Task: estimate the RPBE on r²SCAN geometries result for iron impurity atoms dissolved in Ru1 Si1 (Pm-3m, No. 221) (chemical potentials bounded by the elemental phases or spontaneous vacancy formation, competing compounds not considered) (remark: the same calculation in r2SCAN missed its lab check; this route is in doubt).
Answer: equilibrium activation energy Q for diffusion via Ru vacancies in the Ru-rich limit, measured from its lowest-energy site 4.59 eV and Q (V_Ru mechanism, equilibrium, Si-rich, from the most stable site) 4.12 eV

Task: estimate the optB86b-vdW on r²SCAN geometries result for dissolved Zn in RuTi (Pm-3m) (rich limits set by the pure elements or spontaneous vacancies, ignoring other compounds) (remark: the same calculation in r2SCAN missed its lab check; this route is in doubt).
Answer: equilibrium activation energy Q for diffusion via Ru vacancies in the Ru-rich limit, measured from its lowest-energy site 8.69 eV and Q (V_Ru mechanism, equilibrium, Ti-rich, from the most stable site) 5.07 eV